Computed values

| Crystal | Space group | Case | Theory | Remark | Result |
|---|---|---|---|---|---|
| In2BiS4 | Imma | +4.5% uniaxial strain along [010], other dimensions held | PET-MAD-S 1.6 (machine-learned potential) | doubtful: it relaxed to a cell whose proportions differ from the given one's by over 8% | energy relative to the unstrained cell 14.93 meV/atom; uniaxial stress, positive in tension 4.005 GPa |
| Sn3Bi2Se3Te3 | C2/m | +3% biaxial strain in the (010) plane | MACE-MPA-0 (machine-learned potential) | - | energy relative to the unstrained cell 14.22 meV/atom; mean in-plane stress, positive in tension 2.220 GPa |
| W2S3Se | R3m | -2.4% biaxial strain in the (0001) plane | r2SCAN+D3(BJ) | - | energy relative to the unstrained cell 20.50 meV/atom; mean in-plane stress, positive in tension -7.638 GPa |
| CsKAu2Cl8 | C2 | +1.5% shear strain between [010] and [001] | r²SCAN | - | energy relative to the unstrained cell 0.196 meV/atom; shear stress 0.127 GPa |
| Al3B4N7 | R3m | -1% uniaxial strain along [11-20] | PET-MAD-S 1.6 (machine-learned potential) | - | energy relative to the unstrained cell 1.043 meV/atom; uniaxial stress, positive in tension -4.323 GPa |
| Pt3S3TeSe2 | Cm | +1.6% biaxial strain in the (001) plane, other dimensions held | PET-OMat-S (machine-learned potential) | doubtful: it relaxed to a cell whose proportions differ from the given one's by over 8% | energy relative to the unstrained cell 3.217 meV/atom; mean in-plane stress, positive in tension 1.398 GPa |
| ZnSbAs | P3m1 | -1.5% biaxial strain in the (0001) plane | PET-OMAD-S (machine-learned potential) | - | energy relative to the unstrained cell 2.714 meV/atom; mean in-plane stress, positive in tension -1.399 GPa |
| CuAl2-type iron digermanide | - | +3% shear strain between [110] and [001] | MACE-MPA-0 (machine-learned potential) | - | energy relative to the unstrained cell 1.494 meV/atom; shear stress 1.086 GPa |